When the first transition state in the aqueous cleavage of the Ga-O bond of GaCl2(H2O)-OGa(OH)2(H2O) (a cluster model of Ga2O3) by H2O2 (keeping its O-O bond) (3 further explicit waters, etchant at 1 mol/L, a path on which the metal first binds the new group; at this point: Ga-O forms and H transfer) is calculated with ωB97M-V/SMD//B3LYP-D4, the WBI of the Ga–O bond to the leaving group is 0.49, the IAO-derived charge of the gallium center is 1.04 e, the partial charge on the leaving oxygen from intrinsic atomic orbital analysis is -0.81 e and the forming-bond Ga–O Wiberg index is 0.29.